Calculated properties

compound  space group  system  theory  remark  result  measured
ScBiAl2O6  R3  +0.8% uniaxial strain along [1-100]  DFT-PBE  -  energy difference ΔE with respect to the unstrained lattice 0.481 meV/atom; stress along the uniaxial loading direction (positive for tension) 1.988 GPa  -
CsCl-type SiRu  -  +1.6% biaxial strain in the (001) plane, other dimensions held  DFT-PBEsol  without LO-TO splitting  highest optical phonon frequency at Γ 213 1/cm  -
ZnSnO2  P4mm  -  DFT (LDA)  -  formation energy per atom -1.35 eV/atom  -
ordered GeSe0.75Te0.25  Pm  -  r²SCAN+rVV10  -  cell volume per atom 24.8 Å3/atom  -
Si3C  P-4m2  +3.6% biaxial strain in the (001) plane  SevenNet-0 (machine-learned potential)  doubtful: it relaxed to a cell whose proportions differ from the given one's by over 8%; without LO-TO splitting  highest optical phonon frequency at Γ 585 1/cm  -
ordered Ga0.2Al0.8P0.2As0.8  R3m  -  GFN1-xTB (tight binding)  -  C44 26.14 GPa; ν_H 0.299; Vickers hardness H_V from an empirical formula 4.579 GPa; aggregate compressional wave velocity V_P 5.251 km s⁻¹; v_t (polycrystal) 2.811 km s⁻¹; Debye characteristic temperature from elastic data 333.6 K  -
Ta5CrC6  Cmmm  -  DFT-PBE  -  DOS within ~0.4 eV of E_F 0.315 states/eV per atom; spin polarisation in the vicinity of the Fermi level 1.59 %; highest spin magnetic moment among all atomic sites 1.974 μB  -
tetragonal KNbO3  -  -0.75% uniaxial strain along [110]  DFT-PBEsol  doubtful  CBM effective mass 0.39 mₑ  -
AlGaO3  R3c  +2.4% biaxial strain in the (0001) plane  DFT-r2SCAN  without LO-TO splitting  highest optical phonon frequency at Γ 695 1/cm  -
hcp Al  P6_3/mmc  started as hcp  DFT (LDA)  -  DOS within ~0.2 eV of E_F 0.420 states/eV per atom; Fermi-surface average of v_F 14.71 10⁵ m/s; G_Hill 21.66 GPa; Hill Young's modulus E_H 59.65 GPa; C11 122.2 GPa; C12 63.02 GPa  Al (Fm-3m): shear modulus = 25 GPa, Young's modulus = 70.6 GPa (99.5% purity)
ordered ZnS0.6Se0.2Te0.2  Imm2  -1.5% biaxial strain in the (001) plane  DFT-r2SCAN  doubtful  reciprocal of the direction-averaged inverse hole effective mass 0.466 mₑ  -
rock-salt PbS  -  +2.25% biaxial strain in the (001) plane  DFT-PBE  -  lowest optical phonon frequency at Γ (imaginary shown as negative) -61.38 1/cm  -
Ba3S2Se  P-6m2  -  GW (G0W0@PBE)  -  calculated E_g^dir 3.462 eV  -
HfNb3N4  Pmm2  -  DFT-PBEsol  -  cell volume per atom 10.6 Å3/atom  -
CaF2  P4/mmm  -  SevenNet-l3i5+D3(BJ) (machine-learned potential)  -  formation energy per atom -3.81 eV/atom  CaF2 (fluorite, Fm-3m): formation enthalpy = -1219.6 kJ/mol (298.15 K)
L10 PdHg  -  +3% biaxial strain in the (001) plane  AM05  -  DOS within ~0.2 eV of E_F 0.356 states/eV per atom; Fermi-surface average of v_F 8.159 10⁵ m/s; energy difference ΔE with respect to the unstrained lattice 9.839 meV/atom; half-trace of the in-plane stress tensor (compression negative) 2.517 GPa  -
ordered AlAs0.5Sb0.5  P3m1  on the lattice of Ga2AsSb  DFT-PBEsol  -  average nearest-neighbor distance 2.507 Å; avg. NN distance at the Al site (4 neighbors) 2.555 Å  -
Si-XII  -  +0.5% biaxial strain in the (0001) plane  SevenNet-0 (machine-learned potential)  -  energy difference ΔE with respect to the unstrained lattice -18.25 meV/atom; half-trace of the in-plane stress tensor (compression negative) 1.510 GPa  -
AgCu2Sn  F-43m  -  DFT (LDA)  -  cell volume per atom 14.9 Å3/atom  -
Fe3Co4  R-3m  -  SevenNet-0 (machine-learned potential)  -  C11 271.5 GPa; C12 163.3 GPa; C13 131.3 GPa; C33 363.1 GPa; C44 -18.00 GPa  -
Ag4FeCo3O8  R-3m  -  DFT-r2SCAN  -  net magnetization 0.31 μB/atom  -
HfSnSe2Te2  P3m1  on the lattice of HfPtSe2Te2  r²SCAN+rVV10  -  DOS within ~0.2 eV of E_F 0.161 states/eV per atom  -
ordered KO3Br0.5Cl0.5  R3m  +3.6% uniaxial strain along [1-100]  HSEsol  -  calculated bandgap energy 5.84 eV  -
Si2As3PO14  P1  -  PET-OMAD-S (machine-learned potential)  -  cell volume per atom 10.5 Å3/atom  -
bct Sn  I4/mmm  +2.4% biaxial strain in the (110) plane  DFT-r2SCAN  -  ε_⊥ (normal to the (110) plane) -3.184 %  -
TiTaNb5N7  I4mm  at 4 GPa  DFT-PBE  -  unit cell dimension a 3.079 Å; lattice constant c 31.02 Å; mass per unit volume 8.935 g/cc; average nearest-neighbor distance 2.159 Å; shortest Ti–neighbor distance in the first coordination shell 2.056 Å; largest Ti–ligand distance in the first coordination shell 2.177 Å  -
Sn3C  Pmn21  -  PET-OMAD-S (machine-learned potential)  -  formation energy per atom 0.56 eV/atom  -
LaLuO3  P3m1  +2% biaxial strain in the (0001) plane, other dimensions held  DFT-PBEsol  -  calculated E_g^dir 4.200 eV  unstrained LaLuO3 (perovskite, Pnma): optical gap = 5.6 eV
ordered BaHf0.5Ti0.5O3  Fm-3m  -  DFT (LDA)  doubtful: the cells may differ in a second way, such as a distortion that only some of them made, so their differences needn't come from the stated change  mass per unit volume 7.545 g/cc; average nearest-neighbor distance 2.155 Å  -
GeC3O8  C2  +4.5% biaxial strain in the (001) plane, other dimensions held  DFT-r2SCAN  doubtful  energy difference ΔE with respect to the unstrained lattice 21.10 meV/atom  -
α-Ge3N4  -  +1.5% biaxial strain in the (0001) plane  DFT (LDA)  -  ε_⊥ (normal to the (0001) plane) -0.983 %  -
TiVSe2Te2  -  sheet  DFT-PBEsol  -  net magnetization 0.21 μB/atom  -